Computed values

## an interstitial O2 molecule in amorphous Ga-Zn oxide (Ga:Zn = 1:2), at a site beside a void where it rests at charge 0 as a triplet O2 molecule, with O bonded to no metal, and O bonded to no metal
HSE06 results
remark: a learned potential made the glass; not checked against measurements, and a related check on crystals missed; one site in one model
E$_{CBM}$ - E(2-/0): 0.61 eV

## an O vacancy holding one H in amorphous In-Ga-Zn oxide (In:Ga:Zn = 4:2:3), mean over sites
r²SCAN results
remark: a learned potential made the glass; not checked against measurements; the RPA puts such levels lower in energy; leaves out sites that trap nothing, so probably too deep for the whole film; some of its traps are shallow in r2SCAN, and may ionise in a larger cell
E$_{CBM}$ - E(1-/1+): -1.00 eV
E$_{C}$ − ε(+1/-1) after any downhill hop in each charge state: -1.12 eV